First-principles data

formula	space group	functional	N(E) within ~0.2 eV of EF [states/eV per atom]
ZrTiPd	P4/mmm	r²SCAN+D3(BJ)-ATM	0.693